Computed values

| compound | space group | system | functional | remark | result |
|---|---|---|---|---|---|
| ferroelectric lithium metatantalate | - | (11-20) surface, 5.1 Å film | vdW-DF-C09 | doubtful: it includes the strain energy of another functional's geometry | surface energy per unit area 1.4 J m-2 |
| yttrium nickel borocarbide (YNi<sub>2</sub>B<sub>2</sub>C) | I4/mmm, #139 | (100) surface, 3.5 Å film | GGA-PBE | - | surface energy per unit area 2.1 J m-2 |
| ordered Ge<sub>0.5</sub>SiSn<sub>0.5</sub>C | Cm, #8 | (010) surface, 6.9 Å film | GGA-PBEsol | - | surface energy per unit area 1.3 J m-2 |
| tetragonal FeTe | P4/nmm | neutral Fe-on-Te antisite, 32-atom cell | r2SCAN+rVV10 | - | avg. 1NN radial relaxation around the defect (+ outward, − inward) 0.073 Å; greatest distance moved by any host atom 0.253 Å |